tetragonal Hf$_2$Ir$_2$Co$_2$InPb in P$\bar{4}$m2 | BLYP (remark: doubtful: it includes the strain energy of another functional's geometry) | formation enthalpy: -0.20 eV per atom
orthorhombic Ti$_2$Ta$_2$CoAl$_7$ in Imm2 | MS0 (remark: doubtful: it includes the strain energy of another functional's geometry) | formation enthalpy: -0.35 eV per atom
rhombohedral Ti$_4$C$_3$Sb in R$\bar{3}$m | RPA@r²SCAN | formation enthalpy: -0.81 eV per atom
trigonal AgCuAu$_3$Sn$_3$ in P3m1 | r²SCAN | formation enthalpy: -0.05 eV per atom
orthorhombic GeSn$_3$ in Pmmn | r²SCAN | formation enthalpy: 0.03 eV per atom
tetragonal Ni$_3$P$_2$ in P$\bar{4}$m2 | MS0 (remark: doubtful: it includes the strain energy of another functional's geometry) | formation enthalpy: -0.27 eV per atom
triclinic K$_2$Ag$_2$TiS$_4$ in P1 | HSE (remark: doubtful: it includes the strain energy of another functional's geometry) | formation enthalpy: -0.98 eV per atom
tetragonal Rh$_4$Co$_2$In$_2$BC in I4/mmm | GGA-PBEsol | formation enthalpy: -0.22 eV per atom
Bi2Si2O7 in Fd-3m | LDA (remark: doubtful: it includes the strain energy of another functional's geometry) | formation enthalpy: -2.29 eV per atom
monoclinic VMoPd$_{10}$ in C2/m | GGA-PBEsol | formation enthalpy: -0.16 eV per atom
tetragonal Ni$_5$GaSi in P4/mmm | GGA-PBEsol | formation enthalpy: -0.38 eV per atom
hexagonal ZnPbSi$_4$N$_2$ in P$\bar{6}$m2 | optB88-vdW | formation enthalpy: 0.21 eV per atom
BaNbP2 in R-3m | PET-MAD-S 1.6 (machine-learned potential) | formation enthalpy: -0.99 eV per atom
monoclinic Zr$_3$Ti$_2$VCu$_2$ in C2 | GGA-PBEsol | formation enthalpy: 0.02 eV per atom
orthorhombic SrCuTe$_2$ in Cmcm | r²SCAN | formation enthalpy: -0.92 eV per atom
WMoAuAl5 in Pmm2 | PET-MAD-S 1.6 (machine-learned potential) | formation enthalpy: -0.28 eV per atom
rhombohedral P$_{13}$C$_2$ in R$\bar{3}$m | r²SCAN | formation enthalpy: 0.81 eV per atom
monoclinic GeSiO$_3$ in P2/c | HSE (remark: doubtful: it includes the strain energy of another functional's geometry) | formation enthalpy: -2.15 eV per atom
tetragonal IrPtNi$_2$Al$_4$ in I4mm | GGA-PBEsol | formation enthalpy: -0.79 eV per atom
orthorhombic ReMoSe$_4$ in Cmm2 | PET-MAD-S 1.6 (machine-learned potential) (remark: doubtful: it includes the strain energy of another functional's geometry) | formation enthalpy: -0.46 eV per atom
rhombohedral Sc$_4$RhCu$_2$Pb in R$\bar{3}$m | GGA-PBEsol | formation enthalpy: -0.47 eV per atom
hexagonal NbCu$_2$Al in P6$_3$/mmc | r²SCAN | formation enthalpy: -0.11 eV per atom
SrS4 in C2/c | SevenNet-l3i5 (machine-learned potential) | formation enthalpy: -0.64 eV per atom
rhombohedral CuGePS in R3m | rMS-RPBEl (remark: doubtful: it includes the strain energy of another functional's geometry) | formation enthalpy: -0.15 eV per atom